Computed values

formula & symmetry & system & theory & result & expt. \\
\hline
rhombohedral CsZr$_2$(AsO$_4$)$_3$ & R$\bar{3}$c & - & evGW0 & calculated bandgap energy 7.94 eV & - \\
hexagonal PbSe$_2$ (lead selenide) & P6$_3$mc & - & vdW-DF-cx & ΔE$_f$ -0.09 eV per atom & - \\
Fe14CoAl & R3m & - & DFT-r2SCAN & magnetic moment per atom 2.38 μB per atom & - \\
orthorhombic Ag$_2$SeO$_4$ & Fddd & - & DFT-r2SCAN & bulk modulus 63 GPa & - \\
trigonal V$_2$Ru$_3$Be intermetallic & P$\bar{3}$m1 & (11$\bar{2}$0) slab & DFT-r2SCAN & specific surface energy 3.02 J m⁻² & - \\
orthorhombic YCoB$_4$ (yttrium cobalt boride) & Pbam & (041) slab & the study of adsorption in HSE06+D4 (starting from r²SCAN's structures) & ΔE$_{ads}$ of O (HSE06-D4) -1.56 eV; ΔE$_{ads}$ of S (HSE06-D4) -2.30 eV; HSE06+D4 adsorption energy difference (O minus S) 0.742 eV & - \\
trigonal CaMg$_2$As$_2$ (calcium magnesium arsenide) & P$\bar{3}$m1 & - & DFT-r2SCAN & hydrogenic donor ionization energy E$_D$ 49.1 meV; donor Bohr radius 9.8 Å; static permittivity ε$_s$ in the screened Coulomb potential of a point charge 13.9 & - \\
triclinic Hf$_7$N$_8$ (hafnium nitride) & P$\bar{1}$ & (212) slab & the study of adsorption in HSE06 (starting from r²SCAN's structures) & hydrogen adsorption energy calculated with the HSE06 hybrid functional -0.41 eV; sulfur adsorption energy calculated with the HSE06 hybrid functional -1.43 eV; hydrogen adsorption energy minus sulfur adsorption energy with the HSE06 hybrid functional 1.02 eV & - \\
cubic CaCu$_3$Ti$_4$O$_{12}$ (calcium copper titanium oxide) & Im$\bar{3}$ & - & DFT-r2SCAN & calculated bandgap energy 1.23 eV & band gap = 1.27 eV (indirect) \\
tetragonal Ca$_2$CoOsSi$_2$ (calcium cobalt osmium silicide) & P$\bar{4}$m2 & - & DFT-r2SCAN & crystal density 5.56 g/cc; energy relative to competing phases -6 meV atom⁻¹; atomization energy per atom 4.91 eV per atom; total density of states (TDOS) at E$_F$ 0.51 per eV per atom & - \\
wurtzite CdTe & P6$_3$mc & - & G0W0 from r²SCAN (with r²SCAN's spin-orbit coupling added) & calculated minimum direct band gap (G0W0+SOC) 1.59 eV; calculated difference between the direct and fundamental band gaps (G0W0+SOC) 0.00 eV & - \\
tetragonal LaSbOSe$_2$ & P4/nmm & - & optB86b-vdW & V/N 24.0 Å³/atom & - \\
hexagonal LaTaSi$_3$ (lanthanum tantalum silicide) & P6$_3$/mmc & - & DFT-r2SCAN & ΔE$_f$ -0.64 eV per atom & - \\
rhombohedral La$_6$UO$_{12}$ (lanthanum uranium oxide) & R$\bar{3}$ & - & r²SCAN+rVV10 & modulus of rigidity 54 GPa; tensile modulus 142 GPa & - \\
Th3GeO8 & I-42m & (102) surface & DFT-r2SCAN & ionization potential 5.84 eV & - \\
monoclinic BiAsTe$_3$ (10$\bar{1}$) surface & P2$_1$/m & - & r²SCAN+rVV10 & ionization potential 5.16 eV & - \\